DFT results

decomposition of surface-bound CH2CHCHCH2 to surface-bound CH2CHCHCH and hydrogen adatom on Ru(10-15); harmonic transition-state theory on optB88-vdW//rev-vdW-DF2 (remark: the same calculation in rev-vdW-DF2 missed its lab check on barriers); log10 of the forward rate constant in s⁻¹ at 200 °C: 3.5; log10 of the forward rate constant in s⁻¹ at 300 °C: 5.1; log10 of the forward rate constant in s⁻¹ at 400 °C: 6.3; lg(k_rev/s⁻¹) at 300 °C, site-normalised, unit coverages: 7.6; log10 γ at 300 °C, γ = reaction probability per gas-surface collision: 0.0
reaction SiCl* + H* → HCl* + Si* on Si-terminated tetragonal MoSi2(112); harmonic transition-state theory on optB88-vdW//rev-vdW-DF2 (remark: the same calculation in rev-vdW-DF2 missed its lab check on barriers; the surface itself rearranges); log₁₀(k_1/s⁻¹), forward step, per site with θ = 1 for each adsorbed reactant, T = 200 °C: -2.1; log₁₀(k_1/s⁻¹), forward step, per site with θ = 1 for each adsorbed reactant, T = 300 °C: 0.6; log₁₀(k_1/s⁻¹), forward step, per site with θ = 1 for each adsorbed reactant, T = 400 °C: 2.6; lg(k_rev/s⁻¹) at 300 °C, site-normalised, unit coverages: 9.5
decomposition of surface-bound CH3O to surface-bound HCHO and hydrogen adatom on Co(0001); harmonic transition-state theory on r2SCAN+rVV10//rev-vdW-DF2 (remark: the same calculation in rev-vdW-DF2 missed its lab check on barriers); log10 of the forward rate constant in s⁻¹ at 200 °C: 4.4; log10 of the forward rate constant in s⁻¹ at 300 °C: 5.9; log10 of the forward rate constant in s⁻¹ at 400 °C: 6.9; lg(k_rev/s⁻¹) at 300 °C, site-normalised, unit coverages: 8.9
surface reaction MoF(ads) + H(ads) → Mo(ads) + HF(ads) on Mo(111); harmonic transition-state theory on optB88-vdW//rev-vdW-DF2 (remark: the same calculation in rev-vdW-DF2 missed its lab check on barriers; the saddle is only one stage's, and another may be higher; DFT didn't follow the whole path); log₁₀(k_1/s⁻¹), forward step, per site with θ = 1 for each adsorbed reactant, T = 200 °C: -8.8; log₁₀(k_1/s⁻¹), forward step, per site with θ = 1 for each adsorbed reactant, T = 300 °C: -4.9; log₁₀(k_1/s⁻¹), forward step, per site with θ = 1 for each adsorbed reactant, T = 400 °C: -2.1; lg(k_rev/s⁻¹) at 300 °C, site-normalised, unit coverages: 11.1
decomposition of surface-bound COOH to surface-bound CO2 and hydrogen adatom on Rh(211); harmonic transition-state theory on optB88-vdW//rev-vdW-DF2 (remark: the same calculation in rev-vdW-DF2 missed its lab check on barriers); log10 of the forward rate constant in s⁻¹ at 200 °C: 5.8; log10 of the forward rate constant in s⁻¹ at 300 °C: 7.1; log10 of the forward rate constant in s⁻¹ at 400 °C: 8.1; lg(k_rev/s⁻¹) at 300 °C, site-normalised, unit coverages: 5.0
decomposition of surface-bound CH3N(CH3)CH2CN(CH3)CH3 to surface-bound CH3N(CH2)CH2CN(CH3)CH3 and hydrogen adatom on Ni(111); harmonic transition-state theory on rev-vdW-DF2 (remark: this method missed its lab check on barriers); log10 of the forward rate constant in s⁻¹ at 200 °C: 6.4; log10 of the forward rate constant in s⁻¹ at 300 °C: 7.5; log10 of the forward rate constant in s⁻¹ at 400 °C: 8.3; lg(k_rev/s⁻¹) at 300 °C, site-normalised, unit coverages: 5.6
reaction Ti(N(CH3)2)3* → Ti(N(CH3)2)2* + N(CH3)2* on Si-terminated C49-TiSi2(021) (axes a < c < b); harmonic transition-state theory on r2SCAN+rVV10//rev-vdW-DF2 (remark: the same calculation in rev-vdW-DF2 missed its lab check on barriers); log10 of the forward rate constant in s⁻¹ at 200 °C: 10.7; log10 of the forward rate constant in s⁻¹ at 300 °C: 11.1; log10 of the forward rate constant in s⁻¹ at 400 °C: 11.3; lg(k_rev/s⁻¹) at 300 °C, site-normalised, unit coverages: 5.4
reaction Ir(MeCp)(cod)* → Ir(MeCp)* + cod* on Ir(111), cod: 1,5-cyclooctadiene; harmonic transition-state theory on RPBE//rev-vdW-DF2 (remark: DFT didn't follow the whole path; the reactant is unbound in this method, so this means little); log10 of the forward rate constant in s⁻¹ at 200 °C: -9.0; log10 of the forward rate constant in s⁻¹ at 300 °C: -5.0; log10 of the forward rate constant in s⁻¹ at 400 °C: -2.2
surface reaction CH3C(CH2)CH3_ads → CH3C(CH2)CH2_ads + H_ads on Al3Sc(111), Al/Sc termination; harmonic transition-state theory on RPBE//rev-vdW-DF2; log10 of the forward rate constant in s⁻¹ at 200 °C: 4.3; log10 of the forward rate constant in s⁻¹ at 300 °C: 5.6; log10 of the forward rate constant in s⁻¹ at 400 °C: 6.5; lg(k_rev/s⁻¹) at 300 °C, site-normalised, unit coverages: 6.9; log10 γ at 300 °C, γ = reaction probability per gas-surface collision: -11.4
dissociation step *CH2CHCH → *C2H2 + *CH2 on the (111) facet of Cu; harmonic transition-state theory on rev-vdW-DF2 (remark: this method missed its lab check on barriers); log10 of the forward rate constant in s⁻¹ at 200 °C: -2.2; log10 of the forward rate constant in s⁻¹ at 300 °C: 0.5; log10 of the forward rate constant in s⁻¹ at 400 °C: 2.3; lg(k_rev/s⁻¹) at 300 °C, site-normalised, unit coverages: 7.9